DFT results

Y4Ag2AuGa (R-3m) | r2SCAN meta-GGA | electrons per atom (filled shells, Ga 4s): 1.2 | band centre from the Fermi level (filled shells, Ga 4s): -6.33 eV | electrons per atom (filled shells, Ga 4p): 2.7 | band centre from the Fermi level (filled shells, Ga 4p): -1.84 eV
Rb4ScPu3Se8 (R-3m) | r2SCAN+rVV10 | electrons per atom (filled shells, Se 4p): 4.8 | band centre from the valence band top (filled shells, Se 4p): -2.55 eV
BiO2 (R3m) | r2SCAN meta-GGA | electrons per atom (filled shells, Bi 6s): 1.5 | band centre from the Fermi level (filled shells, Bi 6s): -8.94 eV | electrons per atom (filled shells, Bi 6p): 1.2 | band centre from the Fermi level (filled shells, Bi 6p): -4.53 eV | electrons per atom (filled shells, O 2p): 4.9 | band centre from the Fermi level (filled shells, O 2p): -3.07 eV
La2SiO5 (C2/c) | r2SCAN meta-GGA | electrons per atom (filled shells, La 5d): 1.1 | band centre from the valence band top (filled shells, La 5d): -2.06 eV | electrons per atom (filled shells, La 4f): 0.2 | band centre from the valence band top (filled shells, La 4f): -1.08 eV | electrons per atom (filled shells, Si 3p): 0.9 | band centre from the valence band top (filled shells, Si 3p): -3.57 eV